First-principles data

monoclinic C₂H₄N₂S₂ (P2₁/c) / HSE06+D3(BJ) / theoretical direct band gap 3.120 eV
orthorhombic Mo₅Ag₃ (Cmm2) / HSE06 / D(E) averaged from about 0.2 eV below to about 0.2 eV above EF 0.548 states/eV per atom
Sc3HfN4 (Cmmm), -3% uniaxial strain along [001] / LDA / theoretical electronic band gap 0.00 eV
rhombohedral Li₄CuBr₅ (R3m), +2% uniaxial strain along [11-20] / HSE06 / theoretical electronic band gap 3.33 eV
Rh3Zn (Imm2), +1.5% biaxial strain in the (100) plane / PBEsol / V/N 13.7 Å3/atom
rhombohedral CsCdP₃O₆ (R3) / PBEsol / E_form -1.78 eV atom⁻¹
orthorhombic C₄H₃F₂N (Pbca), at 3 GPa / evGW0@PBEsol / theoretical electronic band gap 5.74 eV
monoclinic NiPd₅C₂ (C2) / HSE03 / D(E) averaged from about 0.2 eV below to about 0.2 eV above EF 0.319 states/eV per atom
Cs2LiNF6 (Fm-3m), at 9 GPa / GLLB-SC / theoretical direct band gap 4.871 eV
MoAl8 (I4/mmm) / PET-OMat-S (machine-learned potential) / V/N 16.0 Å3/atom
rhombohedral SnPb₄Se₅ (R3̄m), -1.2% uniaxial strain along [1-100] / HSE06 / theoretical electronic band gap 0.44 eV
Fe3Si (Fm-3m), no spin / rev-vdW-DF2 (remark: doubtful: it includes the strain energy of another functional's geometry) / energy relative to the ferromagnetically initialized state 288.8 meV per Fe atom
K2Cu (P6/mmm) / MACE-MPA-0 (machine-learned potential) / minimum optical phonon frequency ω_min at the Γ point (imaginary modes negative) -54.33 cm-1
Fe5GaSn2 (I4/mmm) / PBEsol+SOC / magnetic moment per atom 0.94 μ_B/atom
orthorhombic In₂Al₂NAs₃ (Amm2), +4.5% shear strain between [100] and [001] / PBEsol / strain energy 4.985 meV per atom / shearing stress 1.667 GPa
tetragonal KLiCrO₄ (I4̄) / r2SCAN+rVV10 (remark: doubtful: it includes the strain energy of another functional's geometry) / E_form -2.07 eV atom⁻¹
trigonal Mg₅HgS₄Se₂ (P3m1) / SevenNet-0 (machine-learned potential) / V/N 25.0 Å3/atom
Ni3Pt5Si4 (C2) / PBEsol / E_form -0.63 eV atom⁻¹
orthorhombic CO₂ (Cmce) / HSE06+D3(BJ) / theoretical electronic band gap 8.37 eV
monoclinic Cd₂SnSe₃S (Cm), +3.6% uniaxial strain along [001] / HSE06 / longest Cd bond length in the first coordination shell 2.677 angstrom / average strain perpendicular to the loading direction -1.046 %
Ag8Cu (C2/m), +3% biaxial strain in the (100) plane / r2SCAN / D(E) averaged from about 0.2 eV below to about 0.2 eV above EF 0.254 states/eV per atom / strain energy 14.01 meV per atom / ⟨σ∥⟩ (tension positive) 4.335 GPa
tetragonal Zr₄MoIr₃ (I4/mmm) / PBEsol / D(E) averaged from about 0.2 eV below to about 0.2 eV above EF 0.445 states/eV per atom / polycrystalline shear modulus in the Voigt-Reuss-Hill approximation 76.97 GPa / Hill-averaged Young's modulus 205.1 GPa / elastic constant C11 312.2 GPa / elastic constant C12 162.0 GPa / elastic constant C13 138.3 GPa
rhombohedral SnVS₄ (R3m) / rev-vdW-DF2 / E_form -0.54 eV atom⁻¹
Cs4Pd2Te3Se (Cmc21), Cm order with 50% unlike pairs / PBEsol / mean high-frequency relative permittivity 7.527 / orientationally averaged refractive index in the long-wavelength limit 2.744